pristine platinum (111) substrate, surface Pt atom (bonded to 9 Pt, and to Al of the adsorbate; 0.1 Å above the adsorbate-free surface's top heavy atom; one of 2 alike) beside the adsorbed product of the step AlMe2(OiPr) → AlMe(OiPr)* + Me*, adsorbed at an areal density of 0.94/nm² by RPBE ΔSCF on r2SCAN+rVV10 geometries (remark: its lab check passed, but had no case like this; the program warned about the relaxation's electronic state; the product may have lower forms) → E_B(Pt 4f7/2) (E_F = 0, calibrated to one experimental line) 71.04 eV, Pt 4f7/2 chemical shift referenced to the substrate's own Pt 4f7/2 line -0.03 eV